{"formula": "As vacancy near the Al2O3/cation-terminated In0.5Ga0.5As(001) interface", "case": "4.8 Å into the In0.5Ga0.5As from interface 2, the lower cation-terminated (001) face of In0.5Ga0.5As against Al2O3, at a site bonded to 2 Ga + 2 In", "xc": "HSE06 hybrid DFT", "remark": "one site in one model; a metastable level; this method missed its lab check", "energy of the +3/+2 transition level relative to the valence-band edge of In0.5Ga0.5As [eV]": 0.15, "CTL (+3/+2) depth below the In0.5Ga0.5As CBM [eV]": 0.37, "defect level (+3/+2) above EV of a-Al2O3 [eV]": 2.06, "CTL (+3/+2) depth below the a-Al2O3 CBM [eV]": 3.38, "energy of the 0/-1 transition level relative to the valence-band edge of In0.5Ga0.5As [eV]": 0.52, "CTL (0/-1) depth below the In0.5Ga0.5As CBM [eV]": 0.00}